Simulation summary

transition-state theory on optB88-vdW//r2SCAN+rVV10 run on amorphous HfO2 with 6.7 OH per nm², reaction [C6H5FN]* + HfCl4 → Cl* + [C6H5FN]HfCl3 at a full inhibitor layer of FC6H4NH2 (bound by FC6H4NH2 + OH* → C6H5NF* + H2O; 3.3 per nm²), less one molecule per cell,, 1.19 nm² cell, gas at 10 Pa (remark: not checked against measurements; from a constrained structure, not a true saddle; in the adsorbed product the ligand only bridges to the surface; one patch of a glass that a learned potential made; with estimated vibrations) finished: log10 of the net rate per site in s⁻¹, ignoring competing reactions (150 °C) = -11.0, log10 of the net rate per site in s⁻¹, ignoring competing reactions (250 °C) = -5.2, log10 of the net rate per site in s⁻¹, ignoring competing reactions (350 °C) = -1.2
rev-vdW-DF2//r2SCAN+rVV10 run on methyl-functionalized amorphous SiO2 (model of SiOCH) with 2.8 Si-CH3/nm² and 1.4 OH/nm², reaction C3H9Si* + HNMe2 → C5H15NSi + H* (HNMe2 = dimethylamine) at a full inhibitor layer of (dimethylamino)trimethylsilane (bound by SiMe3(NMe2) + H* → SiC3H9* + C2H7N; 0.7 per nm²), 1.45 nm² supercell (remark: r2SCAN+rVV10 missed its lab check on layers' densities and losses; one patch of a glass that a learned potential made; the slab may have a lower form) finished: reaction energy (from the separated reactants to the adsorbed products) = 0.22 eV, reaction energy (from the separated reactants to the separated products) = 0.94 eV, desorption energy of the gaseous product = 0.73 eV
rev-vdW-DF2//r2SCAN+rVV10 run on bare W(110), bis(diethylamino)silane adsorbed on a full inhibitor layer of aniline (bound by aniline → C6H6N* + ½ H2; 2.7 per nm²), less one molecule per cell,, 1.48 nm² cell (remark: not checked against measurements) finished: molecular adsorption energy (negative if bound) = -2.07 eV
optB88-vdW//r2SCAN+rVV10 run on pristine (100) surface of TiN, tricarbonyl(cycloheptatriene)molybdenum adsorbed on a full inhibitor layer of bis(dimethylamino)dimethylsilane (bound by SiMe2(NMe2)2 → SiC4H12N* + C2H6N*; 1.1 per nm²), less one molecule per cell,, 1.78 nm² supercell (remark: not checked against measurements) finished: molecular adsorption energy (negative if bound) = -1.92 eV
RPBE//r2SCAN+rVV10 run on clean (0001) facet of Ru, inhibitor layer of (tert-butyl)(dimethylamino)dimethylsilane (bound by SiMe2(tBu)(NMe2) → SiC8H20N* + ½ H2), 1.57 nm² supercell (remark: r2SCAN+rVV10 missed its lab check on layers' densities and losses) finished: saturation coverage (until sites run out or further molecules gain over 1.1 eV less than the first) = 1.9 molecules per nm²
transition-state theory on rev-vdW-DF2//r2SCAN+rVV10 run on clean (111) facet of Cu, AlCl3 adsorbed on a full inhibitor layer of aniline (bound by aniline → C6H6N* + ½ H2; 5.4 per nm²), A = 1.48 nm², P = 10 Pa (remark: not checked against measurements; with estimated vibrations) finished: log10 of the equilibrium fractional coverage by the intact molecule, ignoring reactions (250 °C) = -6.3